Q: What does r2SCAN+rVV10 give for HfScB2 (space group Pmc21) (on the lattice of HfTiB2)?
A: The DOS within ~0.2 eV of EF is 0.592 states/eV per atom.

Task: estimate the DFT-PBE result for rocksalt LuS.
Answer: DOS within ~0.2 eV of EF 0.424 states/eV per atom and mean magnitude of the group velocity on the Fermi surface 9.082 10⁵ m/s

Q: What does r2SCAN+rVV10 give for GeBi2I2 (space group R-3m) (+2.4% (0001) biaxial strain) (remark: doubtful)?
A: The DOS within ~0.2 eV of EF is 0.036 states/eV per atom.

Task: estimate the DFT-PBE result for In3Sb (space group Fm-3m).
Answer: DOS within ~0.2 eV of EF 0.491 states/eV per atom and mean magnitude of the group velocity on the Fermi surface 10.58 10⁵ m/s

Task: estimate the RPBE result for hcp Mg (space group P63/mmc) (-2% biaxial strain in the (0001) plane).
Answer: DOS within ~0.2 eV of EF 0.401 states/eV per atom and mean magnitude of the group velocity on the Fermi surface 9.622 10⁵ m/s

Q: What does DFT-PBEsol give for ordered W0.5Mo0.5Si2 (space group C2/m) (uniaxial strain ε = -1% along [100]) (remark: doubtful: the average over energy may be far from the value at the Fermi level itself, and can even change the other way)?
A: The DOS within ~0.2 eV of EF is 0.083 states/eV per atom.

Task: estimate the WC result for Sr2Cd4TlIn (space group R-3m).
Answer: DOS within ~0.2 eV of EF 0.397 states/eV per atom

Q: What does DFT-r2SCAN give for HfZrWMo3 (space group R3m) (+1.5% biaxial strain in the (0001) plane)?
A: The DOS within ~0.2 eV of EF is 0.473 states/eV per atom.

Q: What does DFT-PBEsol give for Ag2AuSn (space group P3m1) (+1% (0001) biaxial strain) (remark: doubtful)?
A: The DOS within ~0.2 eV of EF is 0.316 states/eV per atom.

Task: estimate the DFT-PBE result for RhCo4Ag (space group P-6) (+3% (10-10) biaxial strain).
Answer: DOS within ~0.2 eV of EF 0.930 states/eV per atom, spin polarization near the Fermi level -70.14 %, largest local magnetic moment (spin contribution) 1.833 μB and average in-plane stress (tensile positive) 8.316 GPa

Task: estimate the DFT-r2SCAN result for L12 Ni3Si (external pressure of 5 GPa) (remark: doubtful).
Answer: DOS within ~0.2 eV of EF 0.449 states/eV per atom

Q: What does DFT-r2SCAN give for AuAlBr4 (space group R-3m)?
A: The DOS within ~0.2 eV of EF is 0.869 states/eV per atom.

Q: What does rev-vdW-DF2 give for Pb2MnN2 (space group I4/mmm)?
A: The DOS within ~0.2 eV of EF is 0.273 states/eV per atom and the largest local magnetic moment (spin contribution) is 3.098 μB.

Q: What does DFT-r2SCAN give for TaWCo3Cu (space group R3m) ((0001)-plane biaxial strain: +1%, cell clamped out of plane)?
A: The DOS within ~0.2 eV of EF is 1.255 states/eV per atom.

Q: What does rSCAN give for TiIn (space group P4/mmm)?
A: The DOS within ~0.2 eV of EF is 0.712 states/eV per atom and the mean magnitude of the group velocity on the Fermi surface is 4.003 10⁵ m/s.

Task: estimate the DFT-PBEsol result for TaAl2 (space group P6/mmm).
Answer: DOS within ~0.2 eV of EF 0.657 states/eV per atom and mean magnitude of the group velocity on the Fermi surface 3.985 10⁵ m/s